{"formula": "Si diffusion along the Σ9 (114)[1-10] symmetric tilt grain boundary in bcc Mo", "xc": "RPBE", "remark": "the same calculation in r2SCAN missed its lab check; may depend on the cell's width", "Si interstitial(cy) migration barrier along [22-1] [eV]": 2.89}